Nb₄C₃ (space group No. 160); r2SCAN; 450 nm reflectance 47 %; 550 nm reflectance 52 %; 633 nm reflectance 56 %; 650 nm reflectance 57 %